At the r2SCAN level, an O atom (bonded to 1 In, 1 Ga and 1 Zn; 2.75 Å from the defect) at an O vacancy holding one H (charge -1; as H on metal; the missing O was bonded to 2 In and 1 Zn; nearest metals In at 2.1 Å, In at 2.1 Å, Zn at 2.2 Å, Zn at 2.7 Å and Zn at 3.6 Å) in a-InGaZnO4 at a low density of 4.75 g/cm³ (remark: such values missed their lab check; a learned potential made the glass; metals trap two of the electrons, and in HSE06 such forms are almost never as stable as charge +1) shows an electric quadrupole coupling constant C_Q of the O-17 nucleus of -5.35 MHz and a ηQ of 0.82.
At the HSE06 on r2SCAN geometries level, an O atom (bonded to 3 In and 1 Zn at 1.94 to 2.22 Å) in amorphous In-Ga-Zn-O (In:Ga:Zn = 10:1:1) (defect-free quenched configuration #2) (remark: such values missed their lab check; a learned potential made the glass) shows an electric quadrupole coupling constant C_Q of the O-17 nucleus of -2.18 MHz.
According to r2SCAN, an O atom (bonded to 2 In and 1 Zn; 3.00 Å from the defect) at an O vacancy holding two H (charge 0; as two H on metals; the missing O was bonded to 2 In and 2 Zn; nearest metals In at 2.2 Å, In at 2.2 Å, Zn at 2.6 Å, Zn at 3.1 Å and In at 3.7 Å) in amorphous In-Ga-Zn-O (In:Ga:Zn = 2:1:2) (remark: such values missed their lab check; a learned potential made the glass; the sign means little, as η is near 1) has an electric quadrupole coupling constant C_Q of the O-17 nucleus of 3.15 MHz and a ηQ of 0.90.
According to r2SCAN, an O atom (bonded to 2 In and 1 Ga; to 1 In and 2 Ga without the defect; 3.01 Å from the defect) at an O vacancy holding one H (charge -1; as H on metal; the missing O was bonded to 3 Ga and 1 Zn; nearest metals Ga at 2.0 Å, Ga at 2.2 Å, Ga at 2.4 Å, Zn at 2.4 Å and Ga at 3.0 Å) in amorphous In-Ga-Zn oxide (In:Ga:Zn = 1:3:2) (remark: such values missed their lab check; a learned potential made the glass; it may ionize in a larger cell; metals trap two of the electrons, and in HSE06 such forms are almost never as stable as charge +1; includes a lasting rearrangement of the glass) has an electric quadrupole coupling constant C_Q of the O-17 nucleus of -3.06 MHz and a ηQ of 0.80.
According to HSE06 on r2SCAN geometries, an O atom (bonded to 2 In and 2 Ga at 1.87 to 2.48 Å) in amorphous In-Ga-Zn oxide (In:Ga:Zn = 1:2:1) (defect-free, quenched sample 4) (remark: such values missed their lab check; a learned potential made the glass) has an electric quadrupole coupling constant C_Q of the O-17 nucleus of 3.09 MHz.
According to r2SCAN, an O atom (neighbours Ga at 1.84 Å (which has 4 O), Zn at 1.92 Å (4 O), In at 2.17 Å (6 O), In at 2.59 Å (5 O); 2.63 Å from the defect) at an O vacancy (charge 0; the missing O was bonded to 2 In and 1 Ga; nearest metals In at 1.6 Å, In at 1.8 Å, In at 2.7 Å, Ga at 2.8 Å and Ga at 3.4 Å) in amorphous In-Ga-Zn-O (In:Ga:Zn = 2:1:1) (remark: such values missed their lab check; a learned potential made the glass) has an electric quadrupole coupling constant C_Q of the O-17 nucleus of -2.23 MHz and a ηQ of 0.82.
At the HSE06 on r2SCAN geometries level, an O atom (bonded to 2 In and 1 Ga; 3.33 Å from the defect) (the lower in coupling of 2 such) at an O vacancy holding two H (charge +2; as one H on metal and a hydroxyl; the missing O was bonded to 3 In and 1 Ga; nearest metals In at 2.1 Å, Ga at 2.1 Å, In at 2.4 Å, In at 2.6 Å and In at 3.3 Å) in amorphous In-Ga-O with In:Ga = 2:1 (remark: such values missed their lab check; a learned potential made the glass) shows an electric quadrupole coupling constant C_Q of the O-17 nucleus of 3.08 MHz.
According to r2SCAN, an O atom (bonded to 4 In and 1 Zn; to 3 In and 1 Zn without the defect; 2.88 Å from the defect) at an O vacancy holding one H (charge +1; as H on metal; the missing O was bonded to 3 In and 1 Zn; nearest metals Zn at 2.2 Å, In at 2.2 Å, In at 2.3 Å, In at 2.3 Å and Zn at 3.4 Å) in amorphous In-Zn-O with In:Zn = 2:1 (remark: such values missed their lab check; a learned potential made the glass) has an electric quadrupole coupling constant C_Q of the O-17 nucleus of -2.03 MHz and a ηQ of 0.43.